Simulation summary

Substitutional Pb on the Bi site in a sheet of GeBi2Te4 (in-plane ε_xx = ε_yy = +1%, 1/8 substitution) was studied in r2SCAN (remark: doubtful: the moment doesn't fit the electron count, so bands are partly filled on this k-mesh), where its total spin magnetic moment of the cell equals 0.778 μB and its largest single-site spin moment (m_max) equals 0.061 μB.
Substitutional Pb on the Li site (3-fold site) in Li2HfWO6 [R3] (substitution level 1/8) was studied in PBEsol (remark: doubtful), where its total spin magnetic moment of the cell equals 0.005 μB and its largest single-site spin moment (m_max) equals 0.001 μB.
A neutral O vacancy (site 2 of 5) in Ba4Zr3SnO12 [P4/mmm] (40-atom host supercell) was studied in r2SCAN+rVV10 (remark: doubtful), where its total spin magnetic moment of the cell equals 0.125 μB and its largest single-site spin moment (m_max) equals 0.011 μB.
Within PBE+D3(BJ), substitutional As on the Se site (next to 3 Ga) in ordered In0.25Ga0.75Te0.5Se0.5 [P3m1] (substitution level 1/8) (remark: doubtful) is found to have a total spin magnetic moment of the cell of 0.181 μB and a largest single-site spin moment (m_max) of 0.020 μB.
Substitutional Ga on the C site (site 1 of 2) in SnC3O8 [C2] (substitution level 1/6) was studied in LDA, where its total spin magnetic moment of the cell equals 1 μB and its largest single-site spin moment (m_max) equals 0.215 μB.
Substitutional Bi on the Ti site (site 1 of 3) in ordered Hf0.25Ti0.75O2 [Cm] (substitution level 1/9) was studied in vdW-DF, where its total spin magnetic moment of the cell equals 1 μB and its largest single-site spin moment (m_max) equals 0.166 μB.
Within PBE, substitutional Zn on the B site in wurtzite boron nitride (substitution level 1/24) (remark: doubtful) is found to have a total spin magnetic moment of the cell of 0.333 μB and a largest single-site spin moment (m_max) of 0.038 μB.
A neutral Ca vacancy in calcite CaCO3 [R-3c] (40-atom cell) was studied in r2SCAN+rVV10, where its total spin magnetic moment of the cell equals 2 μB and its largest single-site spin moment (m_max) equals 0.149 μB.